zinc blende Si0.5Ge0.5 (space group F-43m), Cd(Si) defect, ordered alloy, total magnetic moment 2 μB for q = 0 and 1 μB for q = -1
functional: HISS
remark: the spin is unsure; such values missed their lab check
Franck–Condon shift dFC in charge state 0, from the geometry of charge state -1: 0.12 eV
electron–phonon coupling strength (Huang–Rhys factor) in charge state 0, from the geometry of charge state -1: 7.6
effective phonon energy ħΩ in charge state 0, along the 0/-1 configuration coordinate: 16 meV
Franck–Condon shift dFC in charge state -1, from the geometry of charge state 0: 0.17 eV
electron–phonon coupling strength (Huang–Rhys factor) in charge state -1, from the geometry of charge state 0: 8.3
effective phonon energy ħΩ in charge state -1, along the 0/-1 configuration coordinate: 20 meV

gas-phase dissociative ionization e⁻ + Ta(NtBu)(NEtMe) → Ta(NEtMe)⁺ (rearranged) + NtBu + 2 e⁻
functional: ωB97M-V//ωB97X-D3(BJ)
remark: not checked against measurements; a ground state's spin is unsure
thermochemical reaction threshold ΔE(0 K): 12.36 eV

gaseous Te(NH2)2, name: diamidotellurium
functional: ωB97M-V without VV10//ωB97X-D3(BJ)
dipole moment: 2.05 D

underdense amorphous InGaZnO4 of density 5.24 g/cm³, H atom (neighbours Ga at 1.59 Å (which has 4 O); nearest O at 2.83 and 2.85 Å) at an O vacancy holding one H (charge 0; as H on metal; the missing O was bonded to 2 Ga and 1 Zn; nearest metals Ga at 1.8 Å, Ga at 2.0 Å, Zn at 2.3 Å, In at 3.4 Å and In at 3.9 Å)
functional: HSE06 on r²SCAN geometries
remark: not checked against measurements; a learned potential made the glass; it may ionize in a larger cell; this form is never the stable one in HSE06
¹H a_iso: 58.7 MHz
A_min(¹H) (hyperfine principal value of smallest magnitude): 51.5 MHz
principal value of A(¹H) with the second-largest magnitude: 53.4 MHz
¹H A-tensor principal value (largest by absolute value): 71.2 MHz

H loss from cyclo[CH2CH2CH2CH2CH2CH2CHCH]* to the surface, giving cyclo[CH2CH2CH2CHCH2CH2CHCH]* + H*, on Cu(111)
functional: rev-vdW-DF2
remark: not checked against measurements
ΔrE for separately adsorbed species: 1.14 eV

gaseous SiH2(iBu)⁻, singlet, anion of: dihydrido(isobutyl)silicon
functional: ωB97X-D3(BJ)
E_ZPE: 3.697 eV

loss of one H atom from adsorbed CH2OH to the surface, forming HCHO* and H*, on Si-terminated TaSi2(10-12)
functional: RPBE//rev-vdW-DF2
energy barrier for the surface reaction from the adsorbed initial state: 0.84 eV

5-atom Ir cluster on the bare ZrN(100) surface, best structure from the search, no reaction with the substrate
functional: r²SCAN+rVV10
remark: this method missed its lab check
binding energy per atom relative to isolated adatoms (positive = bound): 0.72 eV
E_detach (one atom to an isolated adatom): 0.87 eV
per-atom energy with the bulk metal as zero: 1.12 eV
per-atom atomization energy of the supported cluster, to free atoms and the bare surface: 6.46 eV
dissociation energy into adsorbed 3-atom and 2-atom clusters: 1.63 eV

the reaction Mo(CH3)Cl4* + H* → MoCl4* + CH4* on Mo(110)
functional: harmonic transition-state theory on r²SCAN+rVV10//rev-vdW-DF2
remark: the same calculation in rev-vdW-DF2 missed its lab check on barriers; the path may rise further; only an estimate, as no saddle converged; a reactant or product has no intact minimum; further bonds break past the saddle
log10 kb (s⁻¹ per site, unit coverages) at 300 °C: 3.8

gaseous Mo(O)MeCl⁻, doublet, anion of: chloro(methyl)oxomolybdenum
functional: ωB97X-D3(BJ)
net atomic charge of molybdenum in the Hirshfeld scheme: 0.22 e
net atomic charge of oxygen in the Hirshfeld scheme: -0.45 e
Hirshfeld (stockholder) charge of the coordinated methyl group: -0.36 e
net atomic charge of chlorine in the Hirshfeld scheme: -0.41 e
Hirshfeld spin on Mo: 0.95
Hirshfeld spin on O: -0.03

β-Si3N4, (Al(Si)–Si(N)) defect complex, C1-symmetric defect with net charge +2
functional: RPBE at r²SCAN's lattice
⟨d(Al–N)⟩ over 2 N neighbors of the defect Al: 1.815 Å

O vacancy close to the Al0.25Ga0.75N(0001)/Al2O3 interface, depth 1.1 Å in the amorphous Al2O3 from interface 1 (Ga-polar (0001) Al0.25Ga0.75N/a-Al2O3), site with 2 Al and 1 Ga neighbours
functional: DFT (r2SCAN)
remark: one site in one model; a metastable level in HSE06; the same calculation in HSE06 missed its lab check
E(+1/0) − EV, with EV of Al0.25Ga0.75N: 2.00 eV

Ba-substituted polar orthorhombic Hf0.5Zr0.5O2 with Ba on 3.12% of cation sites and 1.56% of the O sites vacant to compensate it, (001) growth plane, +2% biaxial strain, disorder represented by a single quasi-random Zr16Hf15BaO63 supercell
functional: DFT (LDA)
remark: not checked against measurements
mean static dielectric constant at fixed strain: 25.4
out-of-plane static dielectric constant at fixed strain: 25.9
mean optical dielectric constant: 5.30
static k value along the long a-axis at fixed strain: 22.2
εb at fixed strain (static): 28.0
εc at fixed strain (static, polar axis): 25.9

amorphous In-Ga-Zn oxide (In:Ga:Zn = 1:3:6), Zn atom (neighbours O at 1.92, 1.96, 1.97 and 1.98 Å; nearest metal Zn at 2.97 Å; 4.26 Å from the defect) at interstitial H (charge 0; as H on metal; nearest metals Ga at 1.8 Å, Ga at 2.5 Å, Zn at 2.7 Å, Zn at 3.1 Å and Zn at 3.3 Å)
functional: HSE06 on r²SCAN geometries
remark: a learned potential made the glass; this form is never the stable one in HSE06
s-orbital spin population in the atom's PAW sphere: -0.001 electrons
spin-up minus spin-down p occupancy of the atom's PAW sphere: 0.004 electrons
d spin density integrated over the atom's PAW sphere: 0.009 electrons

isomerization of the cyclic adsorbate cyclo[CCHCH(O)CHCHCH]* to ring-opened CHCCHCHCHCHO* on Ru(0001)
functional: rev-vdW-DF2
remark: not checked against measurements
ΔrE for separately adsorbed species: -0.62 eV

hydroxylated α-cristobalite SiO2(101) (single silanols, 4.9 OH/nm²), band of the umbrella of CH3 bonded to Ga (2 modes per cell) at the reacting site after the step O-H* + GaMe3 → O-GaMe2* + CH4, 1.6 nm² supercell
functional: rev-vdW-DF2
remark: such values missed their lab check in r2SCAN+rVV10; the product may have lower forms
intensity-weighted band center in the harmonic approximation: 1198 cm⁻¹

bare C54-TiSi2(001) slab, reaction Mo(C6H6)2 → C12H11Mo* + H* (by C-H scission), at a gas pressure of 10 Pa, in a 1.57 nm² simulation cell
functional: transition-state theory on rev-vdW-DF2//r²SCAN+rVV10
remark: this method missed its lab check on sticking probabilities; a lower, reacted state exists; the saddle may be that of another motion; the slab has a lower form
activation energy for reaction out of the adsorbed state from the Arrhenius equation at 250 °C: 1.42 eV
decadic logarithm of the rate coefficient in s⁻¹ for reaction out of the adsorbed state at 250 °C: -0.8
log10(k_rev/s⁻¹) at 250 °C: -18.4

interstitial oxygen impurity at a Σ5 [001](210) symmetric tilt boundary in NiAl (CsCl structure), solute coverage of 5.45 nm⁻²
functional: r²SCAN + Landauer transport
remark: this method missed its lab check on pure metals' clean boundaries; the solute changed the boundary's structure; may not be converged
ΔRA relative to the clean boundary: 0.676 fΩ m²
area-normalized resistance: 1.49 fΩ m²
R̄: 60.3 %
area-normalized Landauer conductance: 0.4038 ×10¹⁵ S/m²

amorphous HfO2 surface with an OH density of 6.7 nm⁻², tetrakis(ethylmethylamido)hafnium adsorbed on a full inhibitor layer of (dimethylamino)trimethylsilane (bound by SiMe3(NMe2) + H* → SiC3H9* + C2H7N; 2.5 per nm²), less one molecule per cell,, 1.19 nm² surface unit cell
functional: HSE06-D3(BJ)//r²SCAN+rVV10
remark: not checked against measurements; crowded by its periodic images; one patch of a glass that a learned potential made
molecular ΔE_ads (negative for binding): -1.41 eV

gas-phase dissociation Ga(Me-amd)⁻ (rearranged) → Ga⁻ + Me-amd, Me-amd: N,N'-dimethylacetamidinato
functional: ωB97M-V//ωB97X-D3(BJ)
remark: not checked against measurements; an atom's spin-orbit lowering may be too small; the ion is at best metastable; a dipole-bound anion wouldn't show in this basis
fragmentation energy at 0 K: 3.16 eV

free-standing (100) film of 5 cation layers cut from body-centred tetragonal (P42/mnm) GaN, Miller indices referred to a 5.5 × 5.5 × 3.2 Å cell, clean surface
functional: one-shot HSE06 on r²SCAN+rVV10 orbitals and geometries
remark: not checked against measurements
E_surf (mean of both faces): 1.20 J/m2
energy referenced to the bulk hexagonal wurtzite (P63mc) crystal: 365.2 meV per cation
energy of the crystal that it was cut from relative to the bulk wurtzite (P63mc) phase: 104.0 meV per cation

the bcc W(110) / about 10 Å of melt-quenched W2N / bcc W(110) junction, the lowest in energy of 3 small samples, listed from the bottom up, close-packed rows parallel
functional: PBEsol + Landauer transport
remark: the same calculation in r2SCAN missed its lab check on sharp joins of pure metals; a learned potential made the glass; the film has reacted with the leads
area-normalized resistance: 3.78 fΩ m²
R̄: 77.1 %
area-normalized Landauer conductance: 0.2041 ×10¹⁵ S/m²

amorphous In-Ga oxide (In:Ga = 1:1), O atom (bonded to 2 In and 1 Ga; 3.32 Å from the defect) at interstitial H (charge -1; as a hydroxyl; nearest metals Ga at 2.4 Å, Ga at 2.5 Å, Ga at 2.5 Å, Ga at 2.8 Å and In at 2.9 Å)
functional: HSE06 on r²SCAN geometries
remark: such values missed their lab check; a learned potential made the glass; it may ionize in a larger cell; metals trap two of the electrons, and in HSE06 such forms are almost never as stable as charge +1; includes a lasting rearrangement of the glass
¹⁷O NMR quadrupolar coupling parameter C_Q: 4.93 MHz

process SbHBr(g) + e⁻ → SbBr(g) + H⁺(g) + 2e⁻
functional: r²SCAN-D4//ωB97X-D3(BJ)
remark: not checked against measurements
thermochemical reaction threshold ΔE(0 K): 16.08 eV

neutral K atom interacting with a neutral Mo atom in vacuum, lowest state identified, negative values mean the molybdenum end is negative
functional: scalar-relativistic r²SCAN
μ(R = 0.25 Å): 1.48 D
μ(R = 0.3 Å): 0.34 D
μ(R = 0.35 Å): 0.39 D
μ(R = 0.4 Å): -2.63 D
μ(R = 0.45 Å): -3.06 D
μ(R = 0.5 Å): 0.80 D

an isolated pair of neutral Sr and Sn atoms, lowest electronic state found, spin-unrestricted
functional: scalar-relativistic r²SCAN
expectation value of S² at a separation of 0.3 Å: 6.05
expectation value of S² at a separation of 0.35 Å: 6.03
expectation value of S² at a separation of 0.4 Å: 2.01
expectation value of S² at a separation of 0.45 Å: 6.02
expectation value of S² at a separation of 0.5 Å: 6.01
expectation value of S² at a separation of 0.6 Å: 6.01

a-InGaZnO (In:Ga:Zn = 10:1:1), O atom (neighbours In at 2.16 Å (which has 6 O), In at 2.19 Å (5 O), In at 2.21 Å (5 O), In at 2.41 Å (6 O); 1.77 Å from the defect) at an O vacancy (charge +2; the missing O was bonded to 3 In; nearest metals In at 1.7 Å, In at 2.3 Å, In at 2.4 Å, In at 3.1 Å and In at 3.3 Å)
functional: HSE06 ΔSCF on r²SCAN geometries
remark: not checked against measurements; a learned potential made the glass; includes a lasting rearrangement of the glass; without the cell's charged background, about 0.2 eV higher per unit of positive charge
EB(O 1s) − ⟨EB(O 1s, defect-free film)⟩: 0.28 eV

hexagonal La2O3 (space group P-3m1), vacancy of O next to a vacancy of O, charge +1, spin 1/2, on the O site with 6 La at a mean 2.73 Å and the O site with 4 La at a mean 2.39 Å, about Cs symmetry, nucleus: La with 6 O at 2.33 to 2.76 Å, 3.75 Å from the atom with the most spin
functional: DD-PBE0 on HSE06 geometries
net spin within the atom's Voronoi cell: -0.030 electrons

fragmentation of gaseous In(OH2) into In⁻ and H2O upon electron attachment
functional: PBE0-D3(BJ)//ωB97X-D3(BJ)
remark: not checked against measurements; an atom's spin-orbit lowering may be too small
thermochemical reaction threshold ΔE(0 K): -0.24 eV

amorphous In-Ga-Zn oxide (In:Ga:Zn = 5:1:6), O atom (bonded to 2 In and 1 Zn; to 2 In and 2 Zn without the defect; 2.21 Å from the defect) at an O vacancy holding one H (charge +1; as H on metal; the missing O was bonded to 2 In and 2 Zn; nearest metals Zn at 2.2 Å, In at 2.2 Å, Zn at 2.6 Å, Zn at 2.6 Å and In at 2.7 Å)
functional: LAK on r²SCAN geometries
remark: such values missed their lab check; a learned potential made the glass
¹⁷O NMR quadrupolar coupling parameter C_Q: 4.37 MHz

Cl-passivated Si(001)-(2×1) with −1.5% biaxial in-plane strain, reaction SiH4(g) + Cl* → H* + SiH3Cl(g) (exchange with a surface group; the two bonds swap partners) at a surface Si atom, surface cell area 2.29 nm²
functional: r²SCAN+rVV10
remark: not checked against measurements; includes a rearrangement after desorption
effective energy barrier including the desorption step (largest climb from any state to any later state): 1.62 eV

aq. reaction producing H2SO4 + SiH2(GeH3)(OGeH3) from S(O)2(OH)(OOH) + SiH2(GeH3)2, 1 mol dm⁻³ in pure water, undissociated forms, no explicit solvent
functional: r²SCAN-D4/SMD//B3LYP-D4
remark: checked against only a few measurements
ΔG at 25 °C: -422.1 kJ/mol